Simulation summary

r2SCAN meta-GGA gives F at the Σ13 (431)[-111] STGB in fcc Cu (solute swapped for a Cu atom 0.8 Å from the plane of the boundary, one per 0.98 nm² of boundary area) (remark: this method missed its lab check; the solute relaxes over 1 Å off that site) a segregation energy relative to a substitutional site in bulk Cu (negative = favorable segregation) of -0.79 eV.